DFT results

1. CoWP(0 0 1) surface (space group Pnma), slab thickness = 6.7 Å: PET-OMat-S (machine-learned potential) E_surf 2.36 J m-2
2. Cr2TaNbSe8 (space group Pm): rev-vdW-DF2 total magnetic moment per atom 0.42 μB/atom
3. Ti3W3C5 (space group Cm), Hf substituting for Ti (site 1 of 2), 1 in 9: GGA-PBEsol ΔE_sub 0.30 eV
4. Sn2S2SeTe, 2D sheet: GGA-PBEsol (remark: doubtful) electron work function 5.12 eV
5. Hf5ZrCN5 (space group Cm): PET-MAD-S 1.6 (machine-learned potential) transverse sound velocity v_t of the polycrystalline aggregate 3.394 km/s, Θ_D (elastic) 490.9 K
6. Zr2Ga (space group I4/mcm): GGA-PBEsol electronic DOS in a window of about ±0.4 eV centered on the Fermi energy 0.981 states/eV per atom
7. C54 titanium disilicide(1 0 0) surface (space group Fddd), slab thickness = 4.8 Å: r²SCAN electronic DOS in a window of about ±0.2 eV centered on the Fermi energy 0.623 states/eV per atom
8. Ge2Sb2Te5 (space group Cm): r²SCAN shortest interatomic contact 2.710 angstrom
9. WMoN2 (space group Pmm2), oxygen at the nitrogen position (next to 2 Mo and 4 W), 1 in every 16 substituted: GGA-PBEsol a-axis lattice constant 2.840 angstrom, b-axis lattice constant 2.872 angstrom, lattice parameter c 4.944 angstrom, mean dopant-site bond length (CN = 6) 2.265 angstrom, per-atom volume change ΔV/V_0 0.613 %
10. Tl5InI6, sheet: DFT-LDA E_f -0.74 eV/atom
11. CsOs2O6 (space group Fd-3m), neutral cesium vacancy defect, calculated in a cell of 36 atoms: GGA-PBEsol (remark: doubtful: the average over energy may be far from the value at the Fermi level itself, and can even change the other way) electronic DOS in a window of about ±0.4 eV centered on the Fermi energy 0.616 states/eV per atom
12. Ba2MnCoO6 (space group P-3m1): LAK total magnetic moment per atom 0.40 μB/atom